## α-cristobalite SiO₂(101) with 4.9 NH₂ per nm², etch step (*O)2Si(OH)2 + H2O(g) → (*O)Si(OH)3 + *OH (H2O breaking the Si-O back bond, with a neighbouring group of the surface as the proton's relay; once the site has reacted with 1 H2O), in-plane cell area of 1.63 nm²
r2SCAN+rVV10 results
remark: the surface is metastable, as it has a lower form
r(Si–O) (newly formed bond, product): 1.62 angstrom
r(N–H) (newly formed bond, product): 1.01 angstrom
r(O–H) (newly formed bond, product): 0.98 angstrom

## bare wurtzite ZnO(10-10), reaction SiH2(NEt2)2 → SiH2(NEt2)* + NEt2* (dissociative adsorption), 1.34 nm² cell
r2SCAN+rVV10 results
product-state bond length of the newly formed Si–O bond: 1.63 angstrom
product-state bond length of the newly formed N–Zn bond: 1.93 angstrom